Computed values

amorphous SiBCN containing 8 atomic percent hydrogen (modeled as Si₂₈B₂₄N₅₄C₈H₁₀), reaction Si-C + HBr → Si-Br + H-C of one molecule with one Si-C bond, one bond chosen for a low TS, 1.93 Å long, coordination 3 N + 1 C at the attacked Si and 2 B + 2 Si at the leaving C, angles to the bond at that C 95°, 112°, 129° by r2SCAN on r2SCAN+rVV10 geometries (remark: not checked against measurements; the glass is a bond-switching model; this glass's gap and easiest reactions may be those of defects) => initial-state energy (molecule next to the bond) referenced to the free gas and the bare glass -0.20 eV
hydrogenated amorphous silicon carbonitride (SiCN:H) with 39% H (modelled as Si36N22C28H54), reaction Si-H + HCl → Si-Cl + H2 of one molecule with one Si-H bond, at one 1.49 Å bond picked as typical, with the attacked Si bonded to 2 H and 2 C, and the leaving H to 1 Si by rev-vdW-DF2 on r2SCAN+rVV10 geometries (remark: not checked against measurements; the glass is a bond-switching model) => initial-state energy (molecule next to the bond) referenced to the free gas and the bare glass -0.60 eV
non-crystalline Zn₂SiO₄, reaction Si-O + H2O → Si-OH + H-O of one molecule with one Si-O bond, scission of one typical 1.65 Å bond, first shell of attacked Si: 4 O, of departing O: 1 Si + 2 Zn, O-centered angles involving this bond 117° and 134° by r2SCAN on r2SCAN+rVV10 geometries (remark: not checked against measurements; a learned potential made the glass; other bonds change too; the search is unsure in glasses with a metal) => initial-state energy (molecule next to the bond) referenced to the free gas and the bare glass -0.39 eV
hydrogenated amorphous silicon nitride (SiN:H) with 20% H (modelled as Si44N62H26), reaction Si-N + CH3OH → Si-OCH3 + H-N of one molecule with one Si-N bond, at one 1.79 Å bond picked for a low transition state and for a low product, with the attacked Si bonded to 1 H and 3 N, and the leaving N to 1 H and 2 Si at angles of 109° and 136° to the bond by PBE0-D3(BJ) on r2SCAN+rVV10 geometries (remark: not checked against measurements; the glass is a bond-switching model; includes a lasting rearrangement of the glass) => initial-state energy (molecule next to the bond) referenced to the free gas and the bare glass 0.06 eV
organosilicate glass (SiCOH) with two methyl groups to three Si (modelled as Si27C18O45H54), reaction Si-O + HBr → Si-Br + H-O of one molecule with one Si-O bond, at one 1.65 Å bond picked for a low transition state, with the attacked Si bonded to 3 O and 1 C, and the leaving O to 2 Si at an angle of 127° to the bond by r2SCAN on r2SCAN+rVV10 geometries (remark: not checked against measurements; the glass is a bond-switching model) => initial-state energy (molecule next to the bond) referenced to the free gas and the bare glass 0.15 eV
phosphosilicate glass (PSG) with P:Si = 1:8 (Si₃₂P₄O₇₄ model), reaction P=O + HF → P(F)-OH of one molecule with one P=O bond, at an individual P=O group chosen for a low-lying transition state, bond distance 1.45 Å, target P bearing 4 O, the group's O linked to 1 P by PBE0-D3(BJ) on r2SCAN+rVV10 geometries (remark: not checked against measurements; the glass is a bond-switching model) => initial-state energy (molecule next to the bond) referenced to the free gas and the bare glass -0.47 eV
non-crystalline SiO₂, reaction Si-O + HBr → Si-Br + H-O of one molecule with one Si-O bond, scission of a representative 1.6 Å bond, with 4 O around the attacked silicon and 2 Si subtending 165° at the leaving oxygen by PBE0-D3(BJ) on r2SCAN+rVV10 geometries (remark: not checked against measurements; a learned potential made the glass) => initial-state energy (molecule next to the bond) referenced to the free gas and the bare glass -0.46 eV
non-crystalline SiC hydrogenated to 42 at.% H (cell formula Si₄₀C₄₄H₆₀), reaction Si-CH3 + HCl → Si-Cl + CH4 of one molecule with one Si-CH3 bond, at one 1.87 Å bond picked for a low transition state, with the attacked Si bonded to 1 H and 3 C, and the leaving C to 3 H and 1 Si at angles of 107°, 112° and 114° to the bond by r2SCAN on r2SCAN+rVV10 geometries (remark: not checked against measurements; the glass is a bond-switching model) => initial-state energy (molecule next to the bond) referenced to the free gas and the bare glass 0.22 eV
low-k organosilicate glass (SiCOH) with a 1:1 CH3:Si ratio (Si₂₂C₂₂O₃₃H₆₆ supercell), reaction Si-O + HBr → Si-Br + H-O of one molecule with one Si-O bond, at one 1.64 Å bond picked for a low transition state, with the attacked Si bonded to O at 1.62, O at 1.64, O at 1.65 and C at 1.84 Å, and the leaving O to 2 Si at an angle of 127° to the bond by rev-vdW-DF2 on r2SCAN+rVV10 geometries (remark: not checked against measurements; the glass is a bond-switching model) => initial-state energy (molecule next to the bond) referenced to the free gas and the bare glass -0.50 eV
amorphous SiOCN with 11% H (modelled as Si40O40N18C10H14), reaction Si-O + H2O → Si-OH + H-O of one molecule with one Si-O bond, at one 1.68 Å bond picked for a low transition state, with the attacked Si bonded to 2 O and 2 C, and the leaving O to 2 Si at an angle of 133° to the bond by r2SCAN+rVV10 (remark: not checked against measurements; the glass is a bond-switching model) => initial-state energy (molecule next to the bond) referenced to the free gas and the bare glass -0.31 eV
non-crystalline Hf₂Si₂O₅N₂, reaction Si-N + H2O → Si-OH + H-N of one molecule with one Si-N bond, cleavage of one typical 1.69 Å bond between the attacked Si (bonded to 2 O, 2 N) and N (bonded to 3 Si, at 120° and 151° to the cleaved bond) by r2SCAN on r2SCAN+rVV10 geometries (remark: not checked against measurements; a learned potential made the glass; other bonds change too; the search is unsure in glasses with a metal) => initial-state energy (molecule next to the bond) referenced to the free gas and the bare glass -1.28 eV
amorphous Y2O3, reaction Y-O + H2O → Y-OH + H-O of one molecule with one Y-O bond, at one 2.27 Å bond picked for a low product and as typical, with the attacked Y bonded to 7 O, and the leaving O to 4 Y at angles of 93°, 123° and 133° to the bond by r2SCAN on r2SCAN+rVV10 geometries (remark: not checked against measurements; a learned potential made the glass; other bonds change too; the search is unsure in glasses with a metal) => initial-state energy (molecule next to the bond) referenced to the free gas and the bare glass 0.63 eV
organosilicate glass (SiCOH) with CH3/Si = 1/3 (Si₃₀C₁₀O₅₅H₃₀ model), reaction Si-O + HF → Si-F + H-O of one molecule with one Si-O bond, at one Si–O–Si linkage of 124°, 1.64 Å breaking bond selected for a low-energy saddle point, target Si bonded to 3 O and 1 C, leaving O to 2 Si by r2SCAN+rVV10 (remark: not checked against measurements; the glass is a bond-switching model) => initial-state energy (molecule next to the bond) referenced to the free gas and the bare glass -0.42 eV
non-crystalline Si₂N₂O, reaction Si-O + H2 → Si-H + H-O of one molecule with one Si-O bond, one bond chosen as representative, 1.64 Å long, coordination 1 O + 3 N at the attacked Si and 2 Si at the leaving O, angle at that O 157° by rev-vdW-DF2 on r2SCAN+rVV10 geometries (remark: not checked against measurements; a learned potential made the glass) => initial-state energy (molecule next to the bond) referenced to the free gas and the bare glass 0.10 eV
a-Si:H with 10 at.% H (H₁₂Si₁₀₈ model), reaction Si-Si + HF → Si-F + H-Si of one molecule with one Si-Si bond, at a 2.37 Å bond chosen as representative, where the Si under attack is bound to 4 Si and the departing Si to 4 Si, the latter's back bonds at 90°, 96° and 116° to the bond by r2SCAN+rVV10 (remark: not checked against measurements; a learned potential made the glass; some cells of the glass have a lower form) => initial-state energy (molecule next to the bond) referenced to the free gas and the bare glass 0.94 eV
non-crystalline HfSiO₄, reaction Hf-O + HCl → Hf-Cl + H-O of one molecule with one Hf-O bond, at one representative 2.11 Å Hf–O bond, attacked Hf coordinated by 6 O, leaving O by 1 Si and 2 Hf at 92° and 135° to that bond by rev-vdW-DF2 on r2SCAN+rVV10 geometries (remark: not checked against measurements; a learned potential made the glass; the search is unsure in glasses with a metal) => initial-state energy (molecule next to the bond) referenced to the free gas and the bare glass 1.08 eV